Simulation summary

1. CaYPt2 (No. 123): PET-OMat-S (machine-learned potential) bulk modulus 77 GPa
2. MgAg2SiTe4 (No. 121), -2% biaxial strain in the (100) plane: HSE (remark: without LO-TO splitting) highest phonon wavenumber at q = 0 (without LO–TO splitting) 364 cm⁻¹
3. PtSn3S7Se (No. 160): PET-OMat-S (machine-learned potential) average volume per atom 24.2 A^3/atom
4. Ca4AgZn (No. 123): PET-OMat-S (machine-learned potential) single-crystal elastic constant C44 16.32 GPa, Poisson's ratio (Hill) 0.258, longitudinal wave velocity of the polycrystalline aggregate 3.796 km s⁻¹, speed of sound (shear waves, polycrystal) 2.167 km s⁻¹, θD from elastic constants 228.7 K
5. LaCo (No. 166): HSEsol average volume per atom 24.0 A^3/atom
6. Ba4MgSn (P4/mmm): SevenNet-0 (machine-learned potential) ΔEf -0.33 eV per atom
7. germanium ditelluride (No. 43), +1.5% biaxial strain in the (001) plane: HSE calculated bandgap 1.39 eV; vs experiment: GeTe2 (phase not stated): optical gap = 0.81 eV (film, annealed at 120 °C, partly crystallised, Tauc plot)
8. ZrCuAg (No. 107): GGA-PBEsol (remark: without LO-TO splitting) highest phonon wavenumber at q = 0 (without LO–TO splitting) 213 cm⁻¹
9. ZrPt2S2Se4 (C2/m): r2SCAN+SOC (remark: doubtful: it includes the strain energy of another functional's geometry) ΔEf -0.83 eV per atom
10. In3AlSbAs3 (Pmm2), on the lattice of In3AlSbP3: HSE calculated minimum direct band gap 1.126 eV
11. K2TiCl2I4 (C2/m): GGA-PBEsol calculated bandgap 0.67 eV
12. gallium(II) sulfide (No. 42): HSE06+D3 ρ 3.818 g/cm^3, average nearest-neighbour interatomic distance 2.326 Å, cell parameter a 3.587 Å, lattice parameter b 15.95 Å, lattice parameter c 6.191 Å, average distance from the Ga site to its first coordination shell 2.326 Å; vs experiment: GaS (P63/mmc): density = 3.86 g/cm³ (298 K)